Simulation summary

DFT (r2SCAN) predicts that Ca2 Rh5 Sn4 (Fmmm) has a real dielectric function ε$_{1}$(633 nm) of -2.9 and an ε$_{2}$ at 633 nm of 13.
DFT (r2SCAN) predicts that La3 Ni4 P4 (Immm) has a real dielectric function ε$_{1}$(633 nm) of 3.3 and an ε$_{2}$ at 633 nm of 13.
DFT (r2SCAN) gives As1 Cu2 La1 N1 (Cmcm) a real dielectric function ε$_{1}$(633 nm) of 9.2 and an ε$_{2}$ at 633 nm of 8.8.
DFT (r2SCAN) predicts that Eu1 Hg1 (Pm$\bar{3}$m) has a real dielectric function ε$_{1}$(633 nm) of -5.6 and an ε$_{2}$ at 633 nm of 12.
DFT (r2SCAN) predicts that Ca2Rh2In (Immm) has a real dielectric function ε$_{1}$(633 nm) of -0.81 and an ε$_{2}$ at 633 nm of 14.
DFT (r2SCAN) predicts that B12 Ba1 Y1 (P4/mmm) has a real dielectric function ε$_{1}$(633 nm) of 4.6 and an ε$_{2}$ at 633 nm of 1.0.
DFT (r2SCAN) gives Mo2 Nb3 Ru1 (Cmmm) a real dielectric function ε$_{1}$(633 nm) of -6.7 and an ε$_{2}$ at 633 nm of 34.
DFT (r2SCAN) gives Ir1 Pd1 Pt1 (C2/m) a real dielectric function ε$_{1}$(633 nm) of -29 and an ε$_{2}$ at 633 nm of 30.